DFT results

At the DFT-r2SCAN level, a (001)-oriented orthorhombic gadolinium manganite surface (10.6 Å film) (remark: not the ground state) shows a highest spin magnetic moment among all atomic sites of 6.937 μ_B.
At the PBEsol+D3(BJ)+U level, ordered Zn0.5Cd0.5SnAs2 (I-4) shows a cell volume per atom of 25.6 Å^3/atom.
At the DFT-HSE06 level, the V_Rh[0] defect in YRhBi2 (P4/nmm) (32-atom cell, from the pure elements) (remark: doubtful: it includes the strain energy of another functional's geometry) shows a defect formation energy of 0.46 eV.
According to DFT-PBEsol, a (010)-oriented Ba2SrReO6 surface (C2/m) (8.9 Å film) has an E_vac − E_F of 2.78 eV.
At the DFT-r2SCAN level, the Sb_Ga defect in Ti2GaC MAX phase (1 in 8) shows a density of electronic states g(E) within roughly 0.4 eV on either side of the Fermi level of 0.335 states/eV per atom.
At the DFT-r2SCAN level, the (010) surface of BaPt2AsSb (P21/m) (6.9 Å film) (remark: doubtful: the cell's symmetry or starting geometry may have kept it from a lower structure) shows a surface energy of 0.76 J m⁻².
At the DFT-r2SCAN level, the Mn_V defect in trirutile Ta2VO6 (1 in 4) (remark: not the ground state) shows an a of 4.772 Å, a c of 9.155 Å, an average distance from the impurity site to the 6 nearest atoms of 2.149 Å and a relative change in volume per atom of 0.498 %.
At the DFT-PBEsol level, a (010)-oriented MgLa2IrO6 surface (P21/c) (11.2 Å film) shows a surface energy of 1.45 J m⁻².